According to PBEsol, the band of the O-H stretch of weakly hydrogen-bonded OH bonded to Si (one mode per cell) at the reacting site after the step O-H* + HfCp(NMe2)3 → O-Hf(C5H5)(NMe2)2* + HNMe2 on SiO₂(101) (α-cristobalite, 4.9 single silanols/nm²) (1.6 nm² surface cell) (remark: not checked against measurements; the product may have lower forms; rough, from few k-points) has a per-cell infrared absorption intensity summed over x and y in the surface plane of 460 km/mol.